HSE06 predicts that Br migration by the interstitial mechanism in Si3N4 (β-phase, charge -1) (remark: this method missed its lab check) has an E_mig for diffusion along [0 0 1] of 0.02 eV.
r2SCAN with HSE06 band edges predicts that Mn on Zn's site in Cs3ZnH5 (I4/mcm) has a (+/0) level relative to the valence band maximum of 0.30 eV, a (+/0) level's depth below the conduction band minimum of 3.40 eV, a (0/-) level relative to the valence band maximum of 3.50 eV and a (0/-) level's depth below the conduction band minimum of 0.20 eV.
r2SCAN gives the Y(Hf)-Sc(Hf) complex in polar orthorhombic HfO2 (Pca21, orthorhombic) a metastable (-/2-) level relative to the valence band maximum of 0.32 eV.
r2SCAN with HSE06 band edges gives a Sr(Pb) center in cerussite (PbCO3) (Pnma, orthorhombic) (at the chemical potential limit most favorable to the defect) a defect formation energy at the valence band maximum (q = 0) of 0.01 eV.
r2SCAN predicts that a dilute solid solution of niobium in cubic Zr4Fe2N (Fd-3m, cubic) (remark: it replaces Zr) has a solution energy E_sol at solute saturation of -0.38 eV and a solute misfit volume of -3.7 Å³ per solute atom.
r2SCAN+rVV10 with HSE06 band edges gives a Mo(i) center in orthorhombic WMoS4 (Cmm2, orthorhombic) an unpaired electron count at charge +2 of 0.00, an unpaired electron count at charge +1 of 1, an unpaired electron count at charge 0 of 0.00 and an unpaired electron count at charge -1 of 1.
r2SCAN gives a dilute solid solution of tin in orthorhombic La2Ni2In (Pbam, orthorhombic) (remark: it replaces In; with a chemical potential of -1.18 eV for the replaced atom) an impurity solution energy relative to its pure element of -1.58 eV.
r2SCAN+rVV10 with HSE06 band edges gives a Se(Zn) center in tetragonal Zn2SnSe4 (I-4, tetragonal) (2c site (0, 0.5, 0.25)) a (-/2-) level relative to the valence band maximum of 1.57 eV and a (-/2-) level's depth below the conduction band minimum of 0.20 eV.
r2SCAN gives a (001)-oriented tetragonal TiRh4Ga3 surface (P4/mmm, tetragonal) (terminated by a half-occupied layer of Ga, with 2 Rh beneath) a mean E_surf of 1.56 J/m^2 and an average of the principal surface stresses (mean of both faces, tension positive) of 0.7 N/m.
HSE06 predicts that a Li(Zn) center in orthorhombic CdZn3Se4 (Amm2, orthorhombic) (on the 2a site, fractional coordinates 0, 0, 0.5) has a (0/-) level relative to the valence band maximum of 0.06 eV and a (0/-) level's depth below the conduction band minimum of 1.97 eV.
r2SCAN predicts that the (100) surface of YbNi4Cd (F-43m) (ending in half a plane of Yb over 2 Ni) has a specific surface energy of 1.78 J/m^2.
r2SCAN+rVV10 gives a (130)-oriented orthorhombic BaYCuTe3 surface (Cmcm, orthorhombic) (Cu-terminated, with Ba beneath) an outward relaxation of surface Cu atoms relative to the slab center of -0.64 Å.
HSE06 predicts that orthorhombic C2H2AgClN2S2 (P212121, orthorhombic) has a theoretical bandgap in the monolayer limit of 3.38 eV.
r2SCAN+rVV10 gives a random alloy of Cu2CdSnTe2S2 (I-42m) a ⟨d_NN(Cu–Te)⟩ of 2.58 Å, a ⟨d_NN(Cu–S)⟩ of 2.30 Å, a ⟨d_NN(Cd–Te)⟩ of 2.80 Å, a ⟨d_NN(Cd–S)⟩ of 2.57 Å, a ⟨d_NN(Sn–Te)⟩ of 2.76 Å and a ⟨d_NN(Sn–S)⟩ of 2.48 Å.
HSE06 gives Ti vacancy in Zn2TiO4 (P4322) (remark: further charges may be stable) a (-/2-) level relative to the valence band maximum of 1.80 eV, a (-/2-) level's depth below the conduction band minimum of 2.36 eV, a (2-/4-) level relative to the valence band maximum of 2.14 eV and a (2-/4-) level's depth below the conduction band minimum of 2.02 eV.
HSE06 predicts that a Ti(Bi) center in monoclinic Bi4Ti3O12 (Pc, monoclinic) (on the 2a site, fractional coordinates 0.45, 0.25, 0.74) has a (+/0) level relative to the valence band maximum of 2.64 eV and a (+/0) level's depth below the conduction band minimum of 1.19 eV.